Simulation summary

Formula, Space group, System, Method, Remark, Result
monoclinic CaCu₄In₈, "C2/m, no. 12", "V_Cu (q = 0) center, supercell of 26 atoms", r2SCAN+SOC, -, density of states within about 0.4 eV of the Fermi energy 0.324 states/eV per atom
hexagonal BCNa(11-20) surface, "P6₃/mmc, no. 194", 5.6 Å thin film, HSE06, -, E_vac − E_CBM 1.52 eV
orthorhombic NbO₈TiW₂(010) surface, "Cmmm, no. 65", 10.3 Å thin film, r²SCAN, -, surface energy 1.32 J m⁻²
hexagonal HNa₃Te, "P6₃/mmc, no. 194", "P_Te center, 1 of 6 replaced", HLE17, -, total magnetic moment per cell 1 μB; maximum site-projected spin moment 0.384 μB
rhombohedral Ca₄In₃(11-20) surface, "R-3, no. 148", 14.5 Å thin film, HSE06, -, WF 2.92 eV
cubic Co₂GeMn, "Fm-3m, no. 225", "Sn_Co center, 1 of 16 replaced", PBEsol+DMFT, -, maximum long-time d-shell magnetic moment in the paramagnetic phase 3.460 μB; largest equal-time local magnetic moment of any d shell 3.628 μB
monoclinic BrHK₂O(100) surface, "P2₁/m, no. 11", 12.6 Å thin film, WC, -, VBM depth below vacuum 4.48 eV
orthorhombic O₃SnSr, "Imma, no. 74", -, HSE06, -, cell parameter a 5.712 Å; unit-cell parameter b 8.039 Å; c 5.748 Å
Ir3Rh2, I4/mmm, "(110) surface, 3.8 Å film", PBEsol, -, surface energy 3.14 J m⁻²
monoclinic Ag₃RbSe₂, "C2/m, no. 12", -, HSE06, -, calculated lowest direct bandgap 0.867 eV
VWRu, P4/nmm, "(100) surface, 4.5 Å film", optB88-vdW, -, magnetic moment 0.17 Bohr magnetons per atom
O1-NiO₂, "P-3m1, no. 164", "Zn_Ni center, 11.1% Zn-doped", RS-DDH, doubtful, calculated largest energy gap near the Fermi level 0.868 eV
monoclinic Cu₄Ni₃(001) surface, "C2/m, no. 12", 10.4 Å thin film, r²SCAN, -, WF 4.38 eV
V2Pd, Fd-3m, "Co substituting for Pd, 1 in 8", HSE06, -, density of states within about 0.4 eV of the Fermi energy 0.598 states/eV per atom; DOS spin polarization near EF 0.71 %; maximum site-projected spin moment 2.288 μB
Heusler Co₂FeGe, "Fm-3m, no. 225", "As_Fe center, 1 of 8 replaced", r²SCAN, -, substitution energy E_sub 1.85 eV
orthorhombic GaInSe₃, "Cmc2₁, no. 36", -, PET-OMat-S+D3(BJ) (machine-learned potential), -, GH 13.36 GPa; modulus of elasticity (Hill average) 35.38 GPa; Hill-averaged Poisson ratio 0.325
monoclinic Co₂Se₃Ti, "P2₁/m, no. 11", -, r²SCAN, -, magnetic moment 0.63 Bohr magnetons per atom
tetragonal As₂In₄PSb, "I-42m, no. 121", "Zn_In center, 1 of 16 replaced", r2SCAN+rVV10, doubtful: it includes the strain energy of another functional's geometry, substitution energy E_sub 0.68 eV
PbSnTe2, Amm2, "sheet, 2 layers", r2SCAN+rVV10, -, calculated band gap Eg 0.65 eV
hexagonal InLa₃MnS₇, "P6₃, no. 173", -, LDA, not the ground state, magnetic moment 0.42 Bohr magnetons per atom
cubic Cs₂F₆NaTi(110) surface, "Fm-3m, no. 225", 12.3 Å thin film, HSE06, -, E_vac − E_CBM 1.45 eV
Ti6MoCo5, Cmmm, "(010) surface, 18.8 Å film", r²SCAN, -, density of states within about 0.2 eV of the Fermi energy 0.787 states/eV per atom
BaAu3Bi3, P63/m, "(0001) surface, 4.8 Å film", r²SCAN, doubtful, density of states within about 0.2 eV of the Fermi energy 0.493 states/eV per atom
cubic AuInSn, "F-43m, no. 216", -, r2SCAN+D3(BJ), doubtful, density of states within about 0.4 eV of the Fermi energy 0.287 states/eV per atom